Computed values

According to mBEEF, Ni2RhNb [P4/mmm, no. 123] has a DOS near E_F (about ±0.4 eV) of 0.611 states/eV per atom.